Formula  Space group  Case  Functional  Remark  Result
Cd2HgTe3 (1 1 0)  Cmc21  13.8 Å slab  HSE12s  -  calculated E_g^dir 1.789 eV
O4SiZn2-V  Imma  selenium substitutional on oxygen (SeO) (site 1 of 4), on 1 of 16 sublattice sites  r²SCAN+rVV10  doubtful: it includes the strain energy of another functional's geometry  substitutional energy 6.04 eV
Pt3Cu2  P-3m1  (10-10) surface, 9.4 Å film  r²SCAN+SOC  -  electron work function 5.07 eV
Heusler AlAu2Sc  -  -  r²SCAN+rVV10  -  density of states within about 0.4 eV of the Fermi energy 0.388 states/eV per atom
CuSbSn  P3m1  -  r²SCAN+SOC  -  density of states within about 0.4 eV of the Fermi energy 0.391 states/eV per atom
Cd5ZnS4Te2  P3m1  Br substituting for Te (site 2 of 2), 1 in 8  AM05  doubtful: it includes the strain energy of another functional's geometry  substitutional energy -0.12 eV
In3Al2P5  C2  (100) surface, 18.1 Å film  GGA-PBEsol  -  ionisation energy 4.74 eV
Ti2GaN  P63/mmc  Sb substituting for Ti, 1 in 16  N12  doubtful: it includes the strain energy of another functional's geometry  substitutional energy 4.65 eV
YNi6Ge6  P6/mmm  (10-11) surface, 11.5 Å film  LDA  -  electron work function 4.76 eV
PtTe  R-3m  tantalum substitutional on platinum (TaPt), on 1 of 14 sublattice sites  rVV10  -  density of states within about 0.4 eV of the Fermi energy 0.509 states/eV per atom
Cu3AsS4  I-42m  Pd substituting for Cu (site 1 of 2), 1 in 15  HSE  -  substitutional energy 0.90 eV
MgZnSi2N4  I-4  -  HSE  -  excess enthalpy over a mechanical mixture of I-42d ZnSiN2 and I-42d MgSiN2 -4.556 meV atom⁻¹
Ge2PtRh (0 1 0)  Pmn21  11.1 Å slab  optPBE-vdW  -  density of states within about 0.2 eV of the Fermi energy 0.557 states/eV per atom
La2Ni3RhGe4  C222  -  HSEsol  -  density of states within about 0.4 eV of the Fermi energy 0.453 states/eV per atom
Cr2Ti  Fd-3m  zirconium substitutional on chromium (ZrCr), on 1 of 16 sublattice sites  r²SCAN+rVV10  -  density of states within about 0.4 eV of the Fermi energy 0.716 states/eV per atom
Sr4OCl6  P63mc  K substituting for Sr (10-fold site), 1 in 16  GGA-PBEsol  -  substitutional energy 4.23 eV